Formula, Space group, Method, Formation energy [eV/atom]
C2VZr, P4/mmm, r²SCAN, -0.6
Ta3V, Fm-3m, PET-OMAD-S (machine-learned potential), 0.0